Computed values

formula, symmetry, theory, formation energy [eV per atom]
Cu4ZrP3, "R-3m, no. 166", r²SCAN, -0.52